Calculated properties

r²SCAN predicts that the Zr2Rh–Cd2SeTe(001) interface has an interface energy of -0.47 J/m².
HSE06 gives the GaAs/Ge(001) heterojunction with Sb replacing an interfacial Ge atom (sheet concentration of 1.55×10¹⁴ atoms/cm²) a segregation energy (from the interior of Ge) of -0.09 eV.
r²SCAN gives largely disordered Pb3Al on top of a-Al2O3, with 4.5 interfacial O atoms per nm² (remark: a learned potential made the glass) a work function of the parted electrode of 4.911 eV.
r²SCAN+rVV10 with HSE06 band edges gives a tetragonal InGaP2(112) [zincblende (110)]/orthorhombic LaGaO3(100) heterostructure a valence offset (film less substrate) of 3.44 eV and a conduction offset (film less substrate) of -0.29 eV.
r²SCAN+rVV10 gives a hexagonal WC(10-10)/cubic TaC(100) stack a work of separation of 2.45 J/m², a shortest distance across of 1.57 Å and a contact potential of 1.86 eV.
r²SCAN+rVV10 with HSE06 band edges predicts that a cubic AlSb(110)/rhombohedral RbErO2(10-14) heterostructure (remark: 4f levels left out) has a valence offset (film less substrate) of 2.03 eV and a conduction offset (film less substrate) of -1.51 eV.
a dielectric-dependent hybrid+SOC gives the interface of SrSnO3 with YLuO3, strained to SrSnO3 (001) a hole barrier from the first layer into the second of -1.091 eV, a theoretical first layer's gap of 4.281 eV and a theoretical second layer's gap of 6.369 eV.
r²SCAN gives the WSi2–Si(001) interface, with interfacial Au an interface energy of 1.67 J/m².
r²SCAN+rVV10 gives P42/ncm AuBr(001) on P-3m1 La2O2Se(01-11) a work of separation of 0.31 J/m², a shortest distance across of 3.16 Å and an interface dipole of -0.05 eV.
r²SCAN predicts that the La–AlGaSb2(001) interface has an interface energy of -3.13 J/m².
r²SCAN gives the NiSi2–Si(001) interface, with interfacial Te an interface energy of 1.02 J/m².
r²SCAN+rVV10 predicts that a hexagonal Ni3N(0001)/cubic LaMg3(111) stack has a work of separation of 3.58 J/m², a shortest distance across of 2.05 Å and a contact potential of 2.47 eV.